First-principles data

RbCsPtC$_2$ in P3m1, trigonal; DFT-PBEsol; formation energy per atom -0.03 eV/atom
EuZn3In in I4mm; WC; total magnetic moment per atom 1.39 μB/atom
TaMo2Mn in Immm; HISS; average DOS within approximately ±0.2 eV of the Fermi level 0.392 states/eV per atom; ⟨v$_F$⟩ 7.551 10⁵ m/s
TiMnAu$_4$ in Cmmm, orthorhombic; DFT-PBEsol (remark: doubtful: it relaxed to a cell whose proportions differ from the given one's by over 8%); average DOS within approximately ±0.4 eV of the Fermi level 0.458 states/eV per atom; spin polarization P close to the Fermi level 19.98 %; largest normal-mode wavenumber at the simulation cell's Brillouin-zone center 237.9 1/cm; maximum local spin moment 4.017 μB; mixing enthalpy with respect to I4/mmm MnAu$_2$ and I4/mmm TiAu$_2$ 1.051 meV per atom
Sn$_2$GeSiO$_8$ in Imm2, orthorhombic; DFT-HSE06 (remark: doubtful: it includes the strain energy of another functional's geometry); formation energy per atom -1.85 eV/atom
Ba$_2$ScO$_3$ in Immm, orthorhombic, +0.75% uniaxial strain along [001]; MACE-MPA-0 (machine-learned potential); strain energy 0.324 meV per atom; axial stress under uniaxial loading (tensile positive) 0.720 GPa
SrPdO$_3$ in C2/m, monoclinic, on the lattice of BaPdO3; r2SCAN+D3(BJ)-ATM (remark: without LO-TO splitting); highest optical phonon frequency at Γ 591 1/cm
LiTl$_4$Br$_3$I$_2$ in C2/m, monoclinic; DFT-r2SCAN; lowest Γ-point phonon frequency excluding acoustic modes (imaginary reported as negative) -120.9 1/cm; mean high-frequency relative permittivity 4.543; zero-frequency electronic refractive index (directional average) 2.131
MgSr$_2$Zn in P4/mmm, tetragonal; DFT-PBEsol; intrinsic resistivity at 300 K 30.2 μΩ-cm
GeTi$_3$O$_8$ in P2/m, monoclinic; DFT-PBEsol; Debye temperature Θ$_D$ from the average sound velocity 761.8 K
MnNi in P-6m2, hexagonal; DFT-HSE06 (remark: not the ground state; doubtful); average DOS within approximately ±0.2 eV of the Fermi level 0.710 states/eV per atom; ⟨v$_F$⟩ 6.537 10⁵ m/s
PdPt$_5$Ag$_2$ in Immm, orthorhombic, -0.8% uniaxial strain along [001]; EAM (force field) (remark: without LO-TO splitting); highest optical phonon frequency at Γ 219 1/cm